First-principles data

According to DFT (PBEsol), Ti$_{2}$PSb in P6$_{3}$/mmc, #194 (+2% uniaxial strain along [11-20]) has an average DOS within approximately ±0.2 eV of the Fermi level of 0.354 states/eV per atom, an E$_{strain}$ of 2.768 meV per atom and an axial stress under uniaxial loading (tensile positive) of 2.850 GPa.